Task: estimate the PBEsol ΔSCF on r2SCAN+rVV10 geometries result for an O atom (bonded to H and C, and to Hf of the surface; donating an H bond to O) of intact adsorbed hexafluoroacetylacetone (enol) on a-HfO₂ with OH coverage of 6.7 nm⁻² (coverage = 0.84/nm2) (remark: its lab check passed, but had no case like this; one small patch, and a learned potential made the glass; at best metastable, as a reacted form is lower; a bond of the surface opens).
Answer: binding energy Eb of the oxygen 1s level with respect to the vacuum level of the surface without adsorbates (calibrated to one measured line) 538.05 eV and O 1s CLS relative to the substrate component 3.54 eV

Q: What does r2SCAN meta-GGA give for a free-standing 0.42 nm thick (0001) film of VSi₂ (P6₂22) (thickness 2 ML, temperature 300 K, current direction [11-20]) (remark: not checked against measurements; magnetic here, unlike the bulk, perhaps spuriously)?
A: The width-normalised ballistic conductance for a chemical potential shift of -0.2 eV is 0.949 G₀/nm, the width-normalised ballistic conductance for a chemical potential shift of -0.1 eV is 1.01 G₀/nm, the width-normalised ballistic conductance for a chemical potential shift of +0.1 eV is 1.57 G₀/nm and the width-normalised ballistic conductance for a chemical potential shift of +0.2 eV is 2.37 G₀/nm.